DFT results

CuGeAs (F-43m) by PBE → second-order elastic constant C44 14.19 GPa, ν_VRH 0.393, longitudinal sound velocity v_l (polycrystalline) 4.119 km/s, shear sound speed (polycrystalline) 1.729 km/s, Debye temperature Θ_D from the average sound velocity 220.5 K
Na2O (Pn-3m), on the lattice of Ag2O by HSE06 → calculated energy band gap 1.96 eV
Zr2As3PS12 (Pm) by r2SCAN+rVV10 (remark: doubtful: it includes the strain energy of another functional's geometry) → ΔE_f -0.67 eV/atom
HfZnO3 (R32), +2.25% uniaxial strain along [0001] by SevenNet-l3i5 (machine-learned potential) → strain energy per atom 2.892 meV/atom, uniaxial tensile stress (negative in compression) 3.415 GPa